Formula	Case	Theory	Remark	Energy of the solute at its most stable segregation site minus that on a substitutional site in bulk TiN [eV]
Cu substituting for Ti at the Σ5 (210)[001] symmetric tilt grain boundary in rock-salt TiN	one solute atom per 0.80 nm²	r²SCAN	not checked against measurements; the solute relaxes over 1 Å off that site	-0.89